| Crystal | Space group | System | Method | Remark | Defect formation energy at the valence band maximum (q = +1) [eV] | Defect formation energy at the valence band maximum (q = 0) [eV] | Defect formation energy at the valence band maximum (q = -1) [eV] |
|---|---|---|---|---|---|---|---|
| Ca5P8 (calcium phosphide) | C2/m | point defect C_P, 4i, frac. coords. 0.45 0 0.34, growth conditions minimizing the defect's E_form | r2SCAN with HSE06 band edges | further charges may be stable | 2.22 | 3.01 | 3.77 |